Compound, Symmetry, System, Functional, Remark, VBM depth below vacuum [eV]
(110) scandium niobate surface, C2/c, slab thickness = 9.0 Å, DFT-HSE06, -, 6.95
GdF3, Pnma, "(010) surface, 10.4 Å film", DFT-PBEsol, -, 8.80
Sr2SbBr, -, "slab cut parallel to the (001) plane, ~10 Å thick ({100} of the parent cubic lattice), outermost Sb replaced by P", WC, -, 3.43
(100) CaMnF6 surface, C2/m, slab thickness = 3.9 Å, r²SCAN+rVV10, -, 8.47
(100) PtSnS surface, Pca21, slab thickness = 15.3 Å, DFT-PBEsol, -, 4.73
MoSTe, Pmmn, "ultrathin sheet, thickness 1 layer", r²SCAN+D3(BJ)-ATM, -, 5.33
(100) Rb2PBr5 surface, I4mm, slab thickness = 11.6 Å, DFT-HSE06, -, 6.21
AcPtI, -, sheet, DFT-r2SCAN, -, 4.96
(001) ordered PbSe0.8Te0.2 surface, Immm, slab thickness = 10.9 Å, DFT-HSE06, -, 4.77
(100) BaCaZnP2 surface, Cmc21, slab thickness = 8.3 Å, DFT-PBEsol, -, 3.52
CuBiO2, C2/m, "(010) surface, 5.4 Å film", AM05, -, 4.31
GeBi2S4, R-3m, "ultrathin sheet, thickness 1 layer", optB86b-vdW, -, 6.20
(110) Ca3SnSe4 surface, P4/mmm, slab thickness = 8.8 Å, DFT-r2SCAN, -, 4.02
Ga6Se5S, -, "Te_{Se} (site 4 of 5) in a sheet, 1 out of 15", EV93, doubtful, 5.56
YScTe3, P21/m, "(010) surface, 8.4 Å film", DFT-HSE06, -, 6.12
ThOI2, R3m, "ultrathin sheet, 2-layer stack", HSE06+D3(BJ), -, 6.38
(100) HgZn4S3Se2 surface, Imm2, slab thickness = 7.9 Å, TASK, -, 5.94
(11-20) Ga2Al3PAs4 surface, R3m, slab thickness = 6.0 Å, DFT-HSE06, -, 5.76
Y2Ge3N4O3, -, "slab cut parallel to the (100) plane, ≈8-Å-thick layer with the outermost N substituted by As, indices in the ordered crystal's lattice basis", DFT-PBEsol, -, 5.49
Na2HgSnSe4, I-4, "(100) surface, 6.7 Å film", TM, -, 5.90
(010) PbSnS2 surface, C2/m, slab thickness = 16.4 Å, TASK, "doubtful: the cells may differ in a second way, such as a distortion that only some of them made, so their differences needn't come from the stated change", 4.32
(100) Mg3Hf2TiN6 surface, C2/m, slab thickness = 6.6 Å, DFT-r2SCAN, -, 3.96
(11-20) SrPdAs surface, P63/mmc, slab thickness = 4.2 Å, HISS, -, 4.35
(010) InSbTe4 surface, C2/m, slab thickness = 4.3 Å, DFT (LDA), -, 4.17